First-principles data

Within r2SCAN+D3(BJ), InAlAsBi (#25) is found to have a calculated bandgap energy of 0.00 eV. Within DFT (r2SCAN), a (110) slab of fcc scandium dihydride (d_slab = 6.7 Å) is found to have a height difference between the highest and lowest nuclei in the film of 5.277 Å and a shortest interatomic contact of 1.936 Å. A (110) slab of half-Heusler ScNiSb (d_slab = 8.5 Å) was studied in DFT (PBEsol) (remark: doubtful: the gap is so narrow that the bands may be crossed or inverted), where its calculated Eg (direct) equals 0.107 eV. As at the O position (next to 1 S) in a sheet of HfZrSeS₃O₂ (with 25% arsenic and -2% equibiaxial strain in the sheet plane) was studied in hybrid DFT (HSE06) (remark: doubtful), where its electron work function equals 5.28 eV. Within hybrid DFT (HSE06), a (112̄0) slab of GaAl₄P₄As (#160) (d_slab = 3.9 Å) is found to have a calculated Eg (direct) of 3.005 eV. A (010) slab of ZrTi₂FeNi₂ (#11) (d_slab = 8.2 Å) was studied in DFT (PBEsol) (remark: doubtful), where its electron work function equals 4.16 eV. SnGeSb₂Se₂Te₃ (#8) was studied in SevenNet-0 (machine-learned potential), where its cell volume per atom equals 32.1 A^3/atom. The (100) surface of ZrCuSiAs (P4/nmm) (3.7 Å film) was studied in DFT (PBE), where its near-Fermi-level density of states (DOS, window half-width ≈ 0.2 eV) equals 0.555 states/eV per atom. Within DFT (PBE), a neutral Ta vacancy (site 1 of 4) in Ta4C3 (R3m) (28-atom cell) is found to have a near-Fermi-level density of states (DOS, window half-width ≈ 0.4 eV) of 0.362 states/eV per atom. Within LAK, YRu2Si2 (I4/mmm) is found to have a near-Fermi-level density of states (DOS, window half-width ≈ 0.4 eV) of 0.457 states/eV per atom. Within PBE+D3(BJ), rhombohedral aluminum carbide (remark: doubtful: it includes the strain energy of another functional's geometry) is found to have a ΔHf of -0.14 eV atom⁻¹. Measurements on it find a formation enthalpy of -208.8 kJ/mol (298.15 K). Within DFT (PBEsol), potassium lutetium tetrafluoride (#166) (remark: doubtful) is found to have a calculated bandgap energy of 6.33 eV.